Simulation summary

compound & theory & remark & result \\
\hline
Pm-3m SrTiO$_3$(110) covered by R-3m SnSb$_2$Te$_4$(0001) & r2SCAN+rVV10 with HSE06 band edges & - & valence band offset (SnSb$_2$Te$_4$ relative to SrTiO$_3$) 2.17 eV; conduction band offset (SnSb$_2$Te$_4$ relative to SrTiO$_3$) -0.946 eV \\
P4/nmm LaOF(101) on F-43m BeS(111)A, fit 3 & r2SCAN+rVV10 with HSE06 band edges & - & valence band offset (LaOF relative to BeS) -2.05 eV; conduction band offset (LaOF relative to BeS) 0.264 eV \\
F-43m SiC(110) covered by P-42$_1$m BaSe$_3$(100) & r2SCAN+rVV10 with HSE06 band edges & - & valence band offset (BaSe$_3$ relative to SiC) 1.08 eV; conduction band offset (BaSe$_3$ relative to SiC) 0.713 eV \\
F-43m BeS(110) covered by Fm-3m LiI(110) & r2SCAN+rVV10 with HSE06 band edges & - & valence band offset (LiI relative to BeS) 0.453 eV; conduction band offset (LiI relative to BeS) 1.34 eV \\
Pbam Bi$_2$Al$_4$O$_9$(010) covered by P31c Si$_3$N$_4$(10-10) & r2SCAN+rVV10 with HSE06 band edges & - & valence band offset (Si$_3$N$_4$ relative to Bi$_2$Al$_4$O$_9$) 0.633 eV; conduction band offset (Si$_3$N$_4$ relative to Bi$_2$Al$_4$O$_9$) 2.92 eV \\
Fd-3m Si(111) covered by Cmce P(010) & r2SCAN+rVV10 with HSE06 band edges & - & valence band offset (P relative to Si) 0.708 eV; conduction band offset (P relative to Si) -0.0151 eV \\
C2/m AlWO$_4$(20-1) covered by P6$_3$/mmc MoS$_2$(0001) & r2SCAN+rVV10 with HSE06 band edges & - & valence band offset (MoS$_2$ relative to AlWO$_4$) 1.68 eV; conduction band offset (MoS$_2$ relative to AlWO$_4$) 0.792 eV \\
Fm-3m Cs$_2$PbCl$_6$(111) covered by P-3m1 SrMg$_2$As$_2$(0001) & r2SCAN+rVV10 with HSE06 band edges & - & valence band offset (SrMg$_2$As$_2$ relative to Cs$_2$PbCl$_6$) 1.42 eV; conduction band offset (SrMg$_2$As$_2$ relative to Cs$_2$PbCl$_6$) 0.850 eV \\
P6$_3$mc ZnO(11-20) covered by P-43m Cu$_3$VS$_4$(100) & r2SCAN+rVV10 with HSE06 band edges & - & valence band offset (Cu$_3$VS$_4$ relative to ZnO) 0.684 eV; conduction band offset (Cu$_3$VS$_4$ relative to ZnO) 0.164 eV \\
Fd-3m Si(100) covered by I4/mmm Sr$_3$Ti$_2$O$_7$(001), coincidence cell 2 & r2SCAN+rVV10 with HSE06 band edges & - & valence band offset (Sr$_3$Ti$_2$O$_7$ relative to Si) -3.02 eV; conduction band offset (Sr$_3$Ti$_2$O$_7$ relative to Si) -0.688 eV \\
I4/mmm Bi$_2$O$_2$Se(101) covered by P4mm PbTiO$_3$(100) & r2SCAN+rVV10 with HSE06 band edges & - & valence band offset (PbTiO$_3$ relative to Bi$_2$O$_2$Se) -0.340 eV; conduction band offset (PbTiO$_3$ relative to Bi$_2$O$_2$Se) 1.57 eV \\
Pnma GeSe(100) covered by F-43m GaN(110) & r2SCAN+rVV10 with HSE06 band edges & - & valence band offset (GaN relative to GeSe) -1.62 eV; conduction band offset (GaN relative to GeSe) 0.0482 eV \\
P63/mmc Li3P(0001) on R-3m RbHoSe2(0001) & r2SCAN+rVV10 with HSE06 band edges & 4f levels left out & valence band offset (Li$_3$P relative to RbHoSe$_2$) 1.74 eV; conduction band offset (Li$_3$P relative to RbHoSe$_2$) 0.458 eV \\
P2$_1$/c TaON(11-1) covered by P2$_1$/c HfO$_2$(11-1) & r2SCAN+rVV10 with HSE06 band edges & - & valence band offset (HfO$_2$ relative to TaON) -1.09 eV; conduction band offset (HfO$_2$ relative to TaON) 1.50 eV \\
Pnma Ca2Si(100) on P42/mnm SnO2(110) & r2SCAN+rVV10 with HSE06 band edges & - & valence band offset (Ca$_2$Si relative to SnO$_2$) 3.43 eV; conduction band offset (Ca$_2$Si relative to SnO$_2$) 1.26 eV \\
Fm-3m SrTe(100) covered by Fm-3m MgO(100) & r2SCAN+rVV10 with HSE06 band edges & - & valence band offset (MgO relative to SrTe) -2.35 eV; conduction band offset (MgO relative to SrTe) 2.14 eV \\